{"formula": "Y2Zn3", "sg": "Cmcm", "xc": "PET-MAD-S 1.6 (machine-learned potential)", "incompressibility [GPa]": 62}
{"formula": "rhombohedral Li4BaAs2", "sg": "R-3m", "xc": "HSE06 hybrid DFT", "calculated minimum direct band gap [eV]": 1.799}
{"formula": "rhombohedral Cd2HfSnO6", "sg": "R3", "case": "In_Sn, 1 out of 4", "xc": "DFT (PBEsol)", "ΔE_sub [eV]": 2.45}
{"formula": "U2N3", "sg": "P-3m1", "xc": "r2SCAN meta-GGA", "mean density of states in a window of roughly ±0.4 eV centred on E_F [states/eV per atom]": 0.635, "near-E_F spin polarization [%]": 97.46, "maximum spin magnetic moment on a single atom [μ_B]": 1.252}
{"formula": "CrTiZrN3", "sg": "I4mm", "case": "neutral Cr-on-Zr antisite, 30-atom cell, from the pure elements", "xc": "r2SCAN meta-GGA", "ΔE_f [eV]": 2.24}
{"formula": "cubic Pd3Bi2S2", "sg": "I2_13", "case": "Pd_Bi^0, 28-atom supercell, elemental reference states", "xc": "DFT (PBEsol)", "ΔE_f [eV]": 1.40}
{"formula": "α-cristobalite silica", "sg": "P4_12_12", "case": "Nb_Si, 12.5% Nb-doped", "xc": "DFT (PBEsol)", "total magnetization of the cell [μ_B]": 1, "maximum spin magnetic moment on a single atom [μ_B]": 0.404}
{"formula": "K2MgGeSe4", "case": "(100) film, around 12 Å in thickness, indices relative to the ordered structure's axes, outermost Se exchanged for Te", "xc": "vdW-DF", "calculated E_g [eV]": 1.71}
{"formula": "tetragonal TaVMoRu", "sg": "P4mm", "case": "Vac_V^0, 32-atom supercell, elemental reference states", "xc": "r2SCAN meta-GGA", "ΔE_f [eV]": 3.50}
{"formula": "tetragonal TiAgAl2", "sg": "P4/mmm", "case": "V_Ti^0, 32-atom supercell, elemental reference states", "xc": "SCAN+rVV10", "remark": "doubtful: it includes the strain energy of another functional's geometry", "ΔE_f [eV]": 2.11}
{"formula": "hexagonal Ta4Al3", "sg": "P6/mmm", "case": "Ta_Al^0, 28-atom host supercell", "xc": "r2SCAN meta-GGA", "average nearest-neighbor outward relaxation at the defect site [Å]": -0.004, "displacement d_max of the most displaced host atom [Å]": 0.041}
{"formula": "trigonal Hf3ZrSe3Te5", "sg": "P3m1", "xc": "MS0", "mean density of states in a window of roughly ±0.4 eV centred on E_F [states/eV per atom]": 0.186}